Computed values

[LAK on r2SCAN geometries] InGaZnO₄ in the amorphous state, O atom (bonded to 1 In, 1 Ga and 2 Zn; 3.04 Å from the defect) at interstitial H (charge -1; as H on metal; nearest metals Zn at 1.6 Å, Zn at 1.7 Å, In at 3.2 Å, In at 3.2 Å and Ga at 3.3 Å) (remark: such values missed their lab check; a learned potential made the glass; usually not the lowest form at this charge): quadrupole coupling C_Q of ¹⁷O = 2.56 MHz